Calculated properties

Calculations on In2Al6AsPSb6 [Cm, No. 8] ((001) biaxial strain, ε = -3%) with PET-OMat-S (machine-learned potential) yield a strain energy per atom of 18.44 meV atom⁻¹ and a mean biaxial stress (tension positive) of -3.408 GPa.
Calculations on VMn2Si [P4/mmm, No. 123] ((001) biaxial strain, ε = +1.5%) with CHGNet 0.3.0 (machine-learned potential) (remark: doubtful: it relaxed to a cell whose proportions differ from the given one's by over 8%) yield a strain energy per atom of 1.273 meV atom⁻¹ and a mean biaxial stress (tension positive) of 1.226 GPa.
Calculations on tetradymite (Bi2Te2S) (shear strain of +6.75% between the [1-100] and [0001] directions) with rev-vdW-DF2 yield a strain energy per atom of 6.528 meV atom⁻¹ and a τ_shear of 0.742 GPa.
Calculations on AuIn2 [Fm-3m, No. 225] (shear strain of +3.6% between the [001] and [110] directions) with r2SCAN meta-GGA (remark: doubtful) yield a strain energy per atom of 1.097 meV atom⁻¹.
With r²SCAN+D3(BJ), we obtain for TeP2O6F2 [P-3, No. 147] ((0001) biaxial strain, ε = +1%) a strain energy per atom of 0.173 meV atom⁻¹ and a mean biaxial stress (tension positive) of 0.451 GPa.
With r2SCAN meta-GGA, we obtain for Li5NBr2 [Immm, No. 71] ((001) biaxial strain, ε = +1.5%) a strain energy per atom of 1.583 meV atom⁻¹ and a mean biaxial stress (tension positive) of 1.214 GPa.
With GFN1-xTB (tight binding), we obtain for Co3Si [P6_3/mmc, No. 194] (+3% strain along [1-100], no Poisson relaxation) a strain energy per atom of 9.481 meV atom⁻¹ and a uniaxial stress (tension positive) of 8.328 GPa.
Calculations on InGaS3 [P6_1, No. 169] ((0001) biaxial strain, ε = +1%) with PET-OMAD-S (machine-learned potential) yield a strain energy per atom of 0.790 meV atom⁻¹ and a mean biaxial stress (tension positive) of 0.534 GPa.
With PET-OMat-S (machine-learned potential), we obtain for Co2Pt2Ni3 [R-3m] (-2.4% uniaxial strain along [1-100]) a strain energy per atom of 6.552 meV atom⁻¹ and a uniaxial stress (tension positive) of -7.006 GPa.
With SevenNet-l3i5 (machine-learned potential), we obtain for Mn3Ge [Pm-3m] (+1.5% shear strain between [001] and [110]) a strain energy per atom of 0.835 meV atom⁻¹ and a τ_shear of 1.461 GPa.
Calculations on PtPdNi2SiGe3 [Pm] (-1.6% uniaxial strain along [001]) with SevenNet-l3i5 (machine-learned potential) yield a strain energy per atom of 0.503 meV atom⁻¹ and a uniaxial stress (tension positive) of -0.668 GPa.
Calculations on pyrochlore bismuth pyrostannate (+2% axial strain in the [110] direction) with PET-MAD-S 1.6+D3(BJ) (machine-learned potential) yield a strain energy per atom of 3.262 meV atom⁻¹ and a uniaxial stress (tension positive) of 3.825 GPa.